DFT results

Task: estimate the r²SCAN result for Rh<sub>3</sub>Cr (Pm-3m) (under biaxial strain of +2% in the (001) plane) (remark: doubtful).
Answer: energy relative to the unstrained structure 11.76 meV/atom and mean biaxial stress (tension positive) 6.620 GPa

Q: What does r²SCAN give for barium cuprate (P4/nmm) (remark: doubtful)?
A: The density of states within about 0.2 eV of the Fermi energy is 0.239 states/eV per atom and the largest local spin magnetic moment μ<sub>spin</sub> is 0.584 Bohr magnetons.

Q: What does HSE06 give for Zr<sub>2</sub>TiHfO<sub>2</sub> (Pm) (Pm atomic arrangement with 62% mixed pairs) (remark: doubtful: it includes the strain energy of another functional's geometry)?
A: The energy relative to the Pm ordering with 46% unlike pairs is 4.573 meV/atom.

Task: estimate the HISS+SOC result for tantalum disulphide (Pa-3).
Answer: calculated band gap E<sub>g</sub> 0.00 eV